DFT results

MgZnO2 (P4/mmm, No. 123), +2% isotropic strain within the (001) plane by PBE → (001) out-of-plane strain -1.732 %